Simulation summary

W2S3Se (P-6m2, No. 187), P-6m2 order with 20% unlike pairs; SevenNet-l3i5 (machine-learned potential) (remark: doubtful: it includes the strain energy of another functional's geometry); formation energy -0.75 eV/atom